Computed values

crystal & space group & functional & surface energy [J/m2] \\
\hline
LiSb$_2$ (310) surface & Fm-3m & r2SCAN+rVV10 & 0.34 \\